{"formula": "a-InGaZnO4 at a low density of 4.75 g/cm³", "case": "O atom (bonded to 2 In and 1 Ga; 3.11 Å from the defect) at interstitial H (charge +1; as a hydroxyl; nearest metals Ga at 2.5 Å, Ga at 2.5 Å, Zn at 2.6 Å, In at 2.9 Å and In at 3.2 Å)", "xc": "r²SCAN", "remark": "not checked against measurements; a learned potential made the glass; the structure isn't a minimum in HSE06; without the cell's charged background, about 0.2 eV higher per unit of positive charge; with the core hole its sign may differ", "initial-state O 1s binding energy relative to the average for oxygen in the defect-free film [eV]": 0.10, "initial-state O 1s core-level binding energy shift relative to the same atom in the defect-free structure [eV]": 0.37}